{"formula": "hydroxylated (101) face of α-cristobalite SiO2 with 4.9 OH nm⁻² present as single silanols", "case": "band of the Si-O stretch of OH bonded to Si (mixed with the motion of the slab's own bonds; bend of OH bonded to Si; 2 modes per cell) at the reacting site before the step O-SiMe3* + MgCp2 → O-Mg(C5H5)* + Si(C5H5)Me3 (earlier: SiMe3(NMe2) binds at O-H and loses NMe2 as HNMe2), in-plane cell area of 1.6 nm²", "xc": "rev-vdW-DF2", "mean length of the bonds involved in the stretch [Å]": 1.638}